L12 FePd3, Ru_Fe, 1 in 8
functional: PBEsol
remark: doubtful
total magnetic moment per cell: 32.86 μB

CrSi (P4/nmm, No. 129)
functional: r2SCAN
density of electronic states g(E) within roughly 0.4 eV on either side of the Fermi level: 0.415 states/eV per atom

Ir3Pt (P4/mmm, No. 123), Ni_Pt, 1 in 8
functional: SevenNet-l3i5 (machine-learned potential)
energy of substitution: -0.1 eV

Mg2Pt5P2 (P4/mmm, No. 123)
functional: MS-B86bl
heat of formation: -0.7 eV per atom